DFT results

According to PET-OMAD-S (machine-learned potential), CSi$_3$(11$\bar{2}$0) [R3m] (thickness t = 5.1 Å) has an E$_{surf}$ of 1.18 J m-2. At the DFT (r2SCAN) level, NiCoSi$_4$(100) [C2/m] (thickness t = 12.3 Å) (remark: doubtful: it includes the strain energy of another functional's geometry) shows an E$_{surf}$ of 1.51 J m-2. According to r²SCAN+D3(BJ), CdAgLi$_2$ [F$\bar{4}$3m] (remark: doubtful: it includes the strain energy of another functional's geometry) has an E$_{form}$ of -0.24 eV atom⁻¹. According to DFT (r2SCAN), RbKSn8P6O24 [R3] has a hole effective mass m$_h$* harmonically averaged over directions of 2.206 m₀ and an alloy formation enthalpy from the R3c parent compounds KSn$_4$P$_3$O$_{12}$ and RbSn$_4$P$_3$O$_{12}$ of 0.117 meV/atom. At the DFT (LDA) level, Y$_2$STe$_2$ [Amm2] shows a unit cell dimension a of 9.612 Å, a lattice parameter b of 4.384 Å, a lattice parameter c of 7.584 Å, a mass density of 4.833 g/cm^3, a mean NN distance of 2.843 Å and a S–neighbour distance averaged over the 3 closest atoms of 2.529 Å. According to DFT-PBEsol, a film with its surfaces parallel to the (110) planes of PdAsSe (film thickness ~9 Å) has a unit cell dimension a of 6.078 Å, a lattice parameter b of 8.595 Å, a mean NN distance of 2.422 Å and a separation of the outermost nuclei along the surface normal of 8.429 Å. At the DFT-PBE level, a film with its surfaces parallel to the (110) planes of iron platinum (FePt) (~11 Å slab cut parallel to {100} of the cubic parent structure, with Si occupying the outermost Fe sites) shows an electron work function of 4.85 eV. At the PET-MAD-S 1.6 (machine-learned potential) level, Zn$_5$SSe$_4$(100) [I$\bar{4}$m2] (thickness t = 7.9 Å) shows an E$_{surf}$ of 0.45 J m-2. At the DFT-PBE level, a neutral Al vacancy defect (site 1 of 3) in Al$_3$GaAs$_4$ [P2/m] (periodic cell with 32 atoms) shows a density of electronic states g(E) within roughly 0.4 eV on either side of the Fermi level of 0.432 states/eV per atom. At the vdW-DF-cx level, As replacing Ge (site 2 of 5) in SiGe$_7$ [Amm2] (1 out of 28) (remark: doubtful: it includes the strain energy of another functional's geometry) shows an energy of substitution of 0.47 eV. At the PET-OMAD-S (machine-learned potential) level, CuInSSe [R3m] shows a lowest zone-centre optic mode frequency (negative when imaginary) of 25.51 cm-1. According to DFT-PBE, NiCoTiSi$_2$(100) [I$\bar{4}$m2] (thickness t = 7.1 Å) (remark: doubtful: it includes the strain energy of another functional's geometry) has an E$_{surf}$ of 2.25 J m-2.